Simulation summary

We ran PET-OMat-S (machine-learned potential) on VMoNi12InGa (space group I4mm) and found that its V/N is 12 A^3/atom.
When a slab model of the (110) surface of RhNiAl2 (thickness ≈ 12 Å, Co substituted for the outermost Al) is calculated with HSE06, the theoretical band-gap energy is 0.0 eV.
When Pd4Au3In2 (space group C2/m) is calculated with MACE-MPA-0 (machine-learned potential), the formation energy per atom is -0.4 eV per atom.
We ran TM on a (11-20) slab of In2O3 (diindium trioxide) (space group R-3, rhombohedral) (film 11.1 angstroms in thickness) and found that its ionization potential is 6.8 eV. Measurements on In2O3 (Ia-3) find an ionisation energy of 8.15 eV.